Calculated properties

β-silicon nitride (space group P63/m, No. 176), -2.4% [0001] uniaxial strain by GGA-PBEsol → a 7.661 angstrom, lattice parameter c 2.841 angstrom, theoretical density 3.227 g/cm3, mean nearest-neighbour distance 1.725 angstrom, shortest N nearest-neighbour distance 1.724 angstrom, longest N bond length in the first coordination shell 1.739 angstrom [expt.: unstrained Si3N4 (β, P63/m): a = 7.608, c = 2.91 Å, density = 3200 kg/m³]